HSE06 on r2SCAN geometries run on amorphous InGaZnO4 generated with a cooling rate of 270 K/ps, O atom (bonded to 2 In and 1 Ga at 1.83 to 2.23 Å), quenched sample no. 7, free of defects (remark: such values missed their lab check; a learned potential made the glass) finished: oxygen-17 quadrupolar coupling C_Q = 5.28 MHz